First-principles data

At the DD-PBE0 on HSE06 geometries level, an interstitial C atom in baddeleyite-type HfO2 (charge -1, spin 1/2, about C1 symmetry, nucleus: Hf with 7 O at 2.04 to 2.28 Å and 1 C at 2.51 Å, 2.51 Å from the atom with the most spin) (remark: this charge is never the stable one) shows a N↑ − N↓ in the atom's Voronoi cell of 0.072 electrons.

According to HSE, a substitutional Co impurity in Si (charge -2, spin 3/2, about Td symmetry, nucleus: Si with 1 Co at 2.31 Å and 3 Si at 2.34 to 2.35 Å, 2.31 Å from the atom with the most spin, mean of 4 alike) (remark: sensitive to the k-mesh) has a N↑ − N↓ in the atom's Voronoi cell of 0.052 electrons, a PAW-sphere p spin population of the atom of -0.002 electrons and a d-orbital spin population in the atom's PAW sphere of 0.005 electrons.

At the HSE level, a vacancy of N next to interstitial H in β-Si3N4 (P63/m) (charge -1, spin 1/2, on the N site with 3 Si at a mean 1.74 Å, about C1 symmetry, nucleus: Si with 3 N at 1.79 to 1.82 Å, 2.79 Å from the atom with the most spin) (remark: this charge is never the stable one) shows a N↑ − N↓ in the atom's Voronoi cell of 0.133 electrons, an atomic s spin population ρs (PAW sphere) of -0.004 electrons, a PAW-sphere p spin population of the atom of 0.017 electrons and a d-orbital spin population in the atom's PAW sphere of 0.022 electrons.

According to HSE, a vacancy of C next to a vacancy of Si in 3C-SiC (F-43m) (3C polytype, charge 0, spin 1, about C3v symmetry, nucleus: Si with 4 C at 1.88 to 1.89 Å, 4.72 Å from the atom with the most spin, mean of 3 alike) has a N↑ − N↓ in the atom's Voronoi cell of -0.001 electrons.

According to HSE, C on O's site next to C on O's site in α-quartz SiO2 (P3221) (charge -1, spin 1/2, about C1 symmetry, nucleus: Si with 3 O at 1.62 to 1.64 Å and 1 C at 1.80 Å, 1.8 Å from the atom with the most spin) has a N↑ − N↓ in the atom's Voronoi cell of 0.027 electrons, an atomic s spin population ρs (PAW sphere) of -0.002 electrons, a PAW-sphere p spin population of the atom of 0.003 electrons and a d-orbital spin population in the atom's PAW sphere of 0.008 electrons.